DFT results

| Compound | Space group | Case | Theory | Remark | Formation energy [eV per atom] |
|---|---|---|---|---|---|
| PdPtB | No. 10 | 2 + 2 superlattice | DFT-PBEsol | - | -0.28 |
| MnPtNi6 | P4/mmm | 1 + 1 superlattice | DFT-PBEsol | - | -0.06 |
| SrCaAg2AsP | No. 164 | 2 + 2 superlattice | hybrid DFT (HSE06) | - | -0.84 |
| L12 TiPt3 | Pm-3m | - | PET-OMAD-S (machine-learned potential) | - | -0.88 |
| SrPt3B | No. 99 | - | PET-OMAD-S (machine-learned potential) | - | -0.60 |
| WIr4 | No. 87 | - | r2SCAN-L | doubtful: it includes the strain energy of another functional's geometry | -0.17 |
| SrNiCu2 | R3m | - | DFT-PBEsol | - | -0.03 |
| LiPd2 | No. 227 | - | DFT-PBEsol | - | -0.18 |
| Ru3AsP | No. 156 | 1 + 1 superlattice | DFT-PBEsol | - | -0.29 |
| TiSnSe2S2 | No. 10 | 2 + 2 superlattice | rev-vdW-DF2 | - | -0.80 |
| WV2Re2Al | Pm | 2 + 2 superlattice | DFT-PBEsol | - | -0.03 |
| Ti2Pd3Pt3 | No. 166 | 1 + 1 superlattice | LAK | doubtful: it includes the strain energy of another functional's geometry | -0.71 |
| Mg2ScN | No. 166 | - | DFT (LDA) | doubtful: it includes the strain energy of another functional's geometry | -0.53 |
| NbPt2 | No. 71 | - | SevenNet-0 (machine-learned potential) | - | -0.69 |
| Cd4Ag | I4/m | - | PET-MAD-S 1.6 (machine-learned potential) | - | -0.03 |
| La2AgAuIn6 | No. 99 | 1 + 1 superlattice | vdW-DF3-opt1 | - | -0.44 |
| CoNiSi2 | No. 4 | - | DFT (r2SCAN) | - | -0.46 |
| W2IrPt | No. 25 | 3 + 3 superlattice | r2SCAN-L | doubtful: it includes the strain energy of another functional's geometry | -0.23 |
| Ba4CuAuAs2 | No. 123 | 1 + 1 superlattice | DFT (r2SCAN) | - | -0.93 |
| Li2Au2SeS | C2/m | 2 + 2 superlattice | DFT (r2SCAN) | - | -0.74 |
| BaMgSbH | No. 129 | - | SOGGA | - | -0.72 |
| CoNiFe2 | No. 44 | - | DFT-PBEsol | - | 0.05 |
| Bi2TaVO8 | No. 119 | 1 + 1 superlattice | optB88-vdW | doubtful: it includes the strain energy of another functional's geometry | -2.28 |
| Zr4CN2 | No. 119 | - | rev-vdW-DF2 | doubtful: it includes the strain energy of another functional's geometry | -1.46 |